Q: What does r2SCAN+rVV10 give for the (010) surface of Cd3TeSe2 (space group Fdd2) (ending in Se over Cd2Te)?
A: The surface energy per unit area is 0.41 J m-2.

Q: What does r2SCAN+rVV10 give for the (010) surface of Ba2YInSe5 (space group Cmc21) (ending in Se over InSe)?
A: The surface energy per unit area is 0.52 J m-2.